Simulation summary

r²SCAN predicts that Sn substituting for Al at the Σ3 (112)[1-10] symmetric tilt grain boundary in CsCl-type NiAl (substituting for Al 1.3 Å from the boundary plane, one solute atom per 0.80 nm²) (remark: not checked against measurements) has an impurity segregation energy with respect to a substitutional lattice site in bulk NiAl (negative if bound) of -0.10 eV.